Formula & Symmetry & System & Theory & Remark & Result \\
\hline
chromium ditelluride (CrTe$_{2}$) & - & 2D slab, +1% in-plane uniaxial strain perpendicular to the shortest lattice vector & GGA-PBEsol & - & magnetic moment 0.79 μB/atom \\
Cu2SBr2 & Pmmm & - & LDA & - & formation energy -0.38 eV/atom \\
Hg2SSe & R3m & - & Stillinger-Weber (force field) & - & bulk modulus 59 GPa \\
1T-tantalum diselenide & No. 164 & ε$_{biax}$ = -0.75% in the (0001) plane & r²SCAN+rVV10 & - & density of states within about 0.2 eV of the Fermi level 0.495 states/eV per atom; mean Fermi velocity 5.409 10⁵ m/s; energy relative to the unstrained cell 1.370 meV/atom; mean in-plane stress, positive in tension -1.301 GPa \\
Sr2SeSO2 & No. 6 & - & GGA-PBEsol & doubtful: the cells may differ in a second way, such as a distortion that only some of them made, so their differences needn't come from the stated change & energy relative to the R3m order -28.39 meV/atom \\
intermetallic Ti$_{2}$Ru$_{4}$PtAl$_{3}$ & No. 160 & uniaxial strain ∥ [0001]: +3% & r²SCAN & - & density of states within about 0.2 eV of the Fermi level 0.331 states/eV per atom; energy relative to the unstrained cell 10.29 meV/atom; uniaxial stress, positive in tension 7.949 GPa \\
ordered Sn$_{0.25}$Si$_{0.25}$Ge$_{0.5}$ & No. 12 & ε$_{biax}$ = -1% in the (001) plane & GGA-PBE & - & longest distance from Ge to its first shell of neighbours 2.681 Å; strain normal to the (001) plane 0.640 % \\
Ag$_{2}$InGaSe$_{4}$ (silver indium gallium selenide) & No. 82 & - & GGA-PBEsol & - & volume 25.8 Å³/atom \\